Crystal & Space group & Theory & Result \\
\hline
Co$_2$Ni$_9$Pd & P4/mmm, #123 & DFT-r2SCAN & mean Bader atomic volume of cobalt 10.4 Å^3; mean Bader atomic volume of nickel 10.7 Å^3; mean Bader atomic volume of palladium 14.6 Å^3 \\
Sr$_3$AlSn$_2$ & Pnma, #62 & DFT-r2SCAN & mean Bader atomic volume of strontium 23.4 Å^3; mean Bader atomic volume of aluminum 27.2 Å^3; mean Bader atomic volume of tin 54.8 Å^3 \\
Ba$_2$SrCa$_6$ & C2/m, #12 & DFT-r2SCAN & mean Bader atomic volume of barium 47.6 Å^3; mean Bader atomic volume of strontium 43.7 Å^3; mean Bader atomic volume of calcium 48.3 Å^3 \\
HfZr$_2$Pd$_4$P$_4$ & Pm, #6 & DFT-r2SCAN & mean Bader atomic volume of hafnium 13.1 Å^3; mean Bader atomic volume of zirconium 13.3 Å^3; mean Bader atomic volume of palladium 17.4 Å^3; mean Bader atomic volume of phosphorus 18.9 Å^3 \\
RbTl5Br6 & C2/m & r²SCAN+rVV10 & mean Bader atomic volume of rubidium 28.5 Å^3; mean Bader atomic volume of thallium 33.3 Å^3; mean Bader atomic volume of bromine 40.6 Å^3 \\
ScZrGe2 & P2/c & DFT-r2SCAN & mean Bader atomic volume of scandium 11.7 Å^3; mean Bader atomic volume of zirconium 15.9 Å^3; mean Bader atomic volume of germanium 24.1 Å^3 \\
TlPbO(AsO$_4$) & C2/c, #15 & DFT-r2SCAN & mean Bader atomic volume of thallium 16.2 Å^3; mean Bader atomic volume of lead 21.4 Å^3; mean Bader atomic volume of arsenic 8.0 Å^3; mean Bader atomic volume of oxygen 14.8 Å^3 \\
Li$_6$Ir$_2$Ga & R-3m, #166 & DFT-r2SCAN & mean Bader atomic volume of lithium 3.4 Å^3; mean Bader atomic volume of iridium 36.9 Å^3; mean Bader atomic volume of gallium 26.6 Å^3 \\